{"compound": "shorted MIM capacitor with a wurtzite Al0.67Sc0.33N(0001) dielectric and W(110) electrodes", "system": "8 cation planes thick, ordered alloy with zigzag chains of the rarer cation, bcc W strained to fit the film, abrupt single-domain model, with 1/3 N added for each outermost cation at its top interface, polarized toward the top interface, planes counted from the interface that the polarization points away from", "method": "r2SCAN+rVV10", "remark": "not checked against measurements", "Bader charge averaged over the cations in cation plane 1 [e]": 2.18, "Bader charge averaged over the cations in cation plane 2 [e]": 2.22, "Bader charge averaged over the cations in cation plane 3 [e]": 2.22, "Bader charge averaged over the cations in cation plane 4 [e]": 2.22, "Bader charge averaged over the cations in cation plane 5 [e]": 2.22, "Bader charge averaged over the cations in cation plane 6 [e]": 2.22}